Calculated properties

LiS<sub>2</sub>Tl (I-42d) by r2SCANh => net magnetic moment 0.00 μB/atom
Hf3Ti3Sb2As (P-62m) by DFT (r2SCAN) (remark: the magnetic order is undecided) => net magnetic moment 0.10 μB/atom
Hg<sub>3</sub>S<sub>2</sub> (P-1) by HSE06+D3 => net magnetic moment 0.00 μB/atom
NiAs-type chromium monoantimonide by r2SCANh => net magnetic moment 0.00 μB/atom
Cs2AgPtCl6 (P4/mmm) by r2SCAN+rVV10 => net magnetic moment 0.00 μB/atom
CuGa<sub>2</sub>LiO<sub>4</sub> (Pc) by r2SCANh => net magnetic moment 0.00 μB/atom
Ba<sub>2</sub>O<sub>6</sub>TaTi (Fm-3m) by DFT (r2SCAN) (remark: the magnetic order is undecided) => net magnetic moment 0.07 μB/atom
InKSc<sub>2</sub>Te<sub>4</sub> (P2/m) by r2SCAN+rVV10 => net magnetic moment 0.00 μB/atom
KCrO<sub>2</sub> (potassium chromite) (P6<sub>3</sub>/mmc) by DFT-PBE => net magnetic moment 0.00 μB/atom
Ca<sub>2</sub>LiTl (Fm-3m) by DFT (r2SCAN) => net magnetic moment 0.00 μB/atom
Li2SrOs2O7 (I4/mmm) by DFT (r2SCAN) => net magnetic moment 0.00 μB/atom
Ba3Y2Cu2PtO10 (C2/m) by DFT (r2SCAN) => net magnetic moment 0.00 μB/atom
AgAsSe<sub>2</sub> (P2/c) by DFT (r2SCAN) => net magnetic moment 0.00 μB/atom
kesterite-type Ag<sub>2</sub>GeS<sub>4</sub>Zn by r2SCANh => net magnetic moment 0.00 μB/atom
BiCuI<sub>2</sub>O (P4/nmm) by r2SCAN+rVV10 => net magnetic moment 0.00 μB/atom
CaF<sub>8</sub>LiPa (I-4) by DFT (r2SCAN) => net magnetic moment 0.00 μB/atom
B<sub>4</sub>ThTi (Cmmm) by DFT-PBE => net magnetic moment 0.00 μB/atom
Ag2InBSe4 (I-4) by r2SCANh => net magnetic moment 0.00 μB/atom
P<sub>4</sub>Pb<sub>3</sub>Rb<sub>4</sub>S<sub>15</sub> (P1) by DFT-PBEsol => net magnetic moment 0.00 μB/atom
Bi<sub>4</sub>Mn<sub>4</sub>Ni (P6<sub>3</sub>/mmc) by DFT (r2SCAN) => net magnetic moment 1.78 μB/atom
Fe2OCl4 (P-1) by r2SCANh => net magnetic moment 0.00 μB/atom
TaNb2S6 (P-31m) by r2SCAN+rVV10 => net magnetic moment 0.00 μB/atom
MgO<sub>6</sub>TeTi (P4<sub>2</sub>nm) by DFT (r2SCAN) => net magnetic moment 0.00 μB/atom
CsIr<sub>2</sub>P<sub>2</sub> (I4/mmm) by DFT (r2SCAN) => net magnetic moment 0.00 μB/atom
BrEu<sub>2</sub>F<sub>2</sub>I (P4mm) by BEEF-vdW (remark: the magnetic order is undecided) => net magnetic moment 0.00 μB/atom
Cu<sub>2</sub>Sb (dicopper antimonide) (P4/nmm) by r2SCAN+D4 => net magnetic moment 0.00 μB/atom
Ti2GaAl (P4/mmm) by DFT (r2SCAN) => net magnetic moment 0.00 μB/atom
PbBiO2F (C2/m) by DFT (r2SCAN) => net magnetic moment 0.00 μB/atom
Ga<sub>2</sub>HfIr (Cmcm) by DFT (r2SCAN) => net magnetic moment 0.00 μB/atom
AcNiO<sub>3</sub> (Pm-3m) by r2SCAN+U => net magnetic moment 0.20 μB/atom
Co1 Cu1 Mn2 Sb2 (R3m) by DFT (r2SCAN) => net magnetic moment 1.34 μB/atom
BrGaS (P4<sub>2</sub>) by DFT-PBE => net magnetic moment 0.00 μB/atom